{"compound": "CdTe (001) contacted by Na", "method": "r2SCAN", "specific interfacial energy [J/m²]": -2.50}
{"compound": "monoclinic ScAl3N4 (010) [wurtzite (11-20)] deposited on orthorhombic Ca2SiO4 (010)", "method": "r2SCAN+rVV10 with HSE06 band edges", "valence-band edge of ScAl3N4 above that of Ca2SiO4 [eV]": 1.40, "conduction-band edge of ScAl3N4 above that of Ca2SiO4 [eV]": 0.51}
{"compound": "tetragonal YB4 (100) deposited on cubic Rh (111)", "method": "r2SCAN+rVV10", "work of interfacial separation [J/m²]": 3.48, "minimum atom–atom distance between film and substrate [Å]": 2.19, "Φ(YB4) − Φ(Rh) [eV]": -1.43}
{"compound": "c-BN (001) contacted by ScCo", "method": "r2SCAN with HSE06 band edges", "remark": "this method failed its lab check", "Schottky barrier height for electrons [eV]": 3.18, "Schottky barrier height for holes [eV]": 2.61}